Computed values

## Y2(CN2)3 (C2/m)
rev-vdW-DF2 results
crystallographic density Dx: 3.55 g/cc